Computed values

gas-phase dissociative electron attachment e⁻ + SiH2(nPr) → SiH2 + nPr⁻ by ωB97M-V//ωB97X-D3(BJ) (remark: not checked against measurements) -> 0 K thermochemical threshold energy 2.57 eV
polar dissociation of an isolated Ge2H6 molecule to GeH2(GeH3)⁺ and H⁻ by electron impact by CCSD(T)//ωB97X-D3(BJ) (remark: not checked against measurements) -> 0 K thermochemical threshold energy 10.25 eV
gas-phase dissociative ionization e⁻ + Ni(C2Me2)(CO)2 → Ni(CO)2 + MeC≡CMe⁺ + 2 e⁻, C2Me2: 2-butyne by ωB97M-V//ωB97X-D3(BJ) (remark: not checked against measurements) -> 0 K thermochemical threshold energy 10.71 eV
gas-phase ion-pair formation e⁻ + GaMe2Ph → GaMe2⁺ + Ph⁻ + e⁻ by B2GP-PLYP-D3(BJ)//ωB97X-D3(BJ) (remark: not checked against measurements) -> 0 K thermochemical threshold energy 8.63 eV
polar dissociation of an isolated RuH2Cl molecule to RuHCl⁺ and H⁻ by electron impact by ωB97M-V//ωB97X-D3(BJ) (remark: not checked against measurements; a species has a lower, rearranged form) -> 0 K thermochemical threshold energy 10.28 eV
the gas-phase dissociative electron attachment e⁻ + InBr3(NHMe2) → InBr2(NHMe2) + Br⁻ by PBE0-D3(BJ)//ωB97X-D3(BJ) (remark: not checked against measurements) -> 0 K thermochemical threshold energy 0.22 eV
gas-phase ion-pair formation e⁻ + Al(nPr)Cl → AlCl⁻ + nPr⁺ (rearranged) + e⁻ by r2SCAN-D4//ωB97X-D3(BJ) (remark: not checked against measurements) -> 0 K thermochemical threshold energy 8.32 eV
gas-phase DEA reaction AlBr2 + e⁻ → AlBr⁻ + Br by r2SCAN-D4//ωB97X-D3(BJ) (remark: not checked against measurements) -> 0 K thermochemical threshold energy 2.27 eV
gas-phase dissociative ionization e⁻ + ZnCl(OEt) → ZnCl + OEt⁺ (rearranged) + 2 e⁻ by CCSD(T)//ωB97X-D3(BJ) (remark: not checked against measurements) -> 0 K thermochemical threshold energy 10.06 eV
dissociative electron attachment to gas-phase VO2Cl yielding Cl⁻ and VO2 by B2GP-PLYP-D3(BJ)//ωB97X-D3(BJ) (remark: not checked against measurements) -> 0 K thermochemical threshold energy 1.31 eV
polar dissociation of an isolated LaOF molecule to LaF⁺ and O⁻ by electron impact by r2SCAN-D4//ωB97X-D3(BJ) (remark: not checked against measurements) -> 0 K thermochemical threshold energy 11.44 eV
the gas-phase dissociative electron attachment e⁻ + ReOF4 → ReOF3 + F⁻ by B2GP-PLYP-D3(BJ)//ωB97X-D3(BJ) (remark: not checked against measurements) -> 0 K thermochemical threshold energy 1.40 eV
gas-phase dissociative electron attachment e⁻ + TiCp2Me2 → TiCpMe2⁻ + Cp by ωB97M-V//ωB97X-D3(BJ) (remark: not checked against measurements) -> 0 K thermochemical threshold energy 2.43 eV
gas-phase dissociative electron attachment e⁻ + SiMe2(NiPr2) → SiMe2 + NiPr2⁻ by r2SCAN-D4//ωB97X-D3(BJ) (remark: not checked against measurements) -> 0 K thermochemical threshold energy 2.18 eV
dissociative electron ionisation of an isolated OsI4 molecule giving neutral OsI3, I⁺ and 2 outgoing electrons by r2SCAN-D4//ωB97X-D3(BJ) (remark: not checked against measurements; includes a large, rough spin-orbit shift) -> 0 K thermochemical threshold energy 12.69 eV
gas-phase dissociative electron attachment e⁻ + (SiMe2O)3 → C6H17O3Si3 (SMILES [CH2][Si]1(C)O[Si](C)(C)O[Si](C)(C)O1) + H⁻, parent molecule: hexamethylcyclotrisiloxane by B2GP-PLYP-D3(BJ)//ωB97X-D3(BJ) (remark: not checked against measurements) -> 0 K thermochemical threshold energy 3.74 eV